{"compound": "Ta2V3CN4", "space_group": "I4/mmm", "system": "(110) surface, 4.2 Å film", "method": "DFT-PBEsol", "density of states within about 0.2 eV of the Fermi level [states/eV per atom]": 0.737}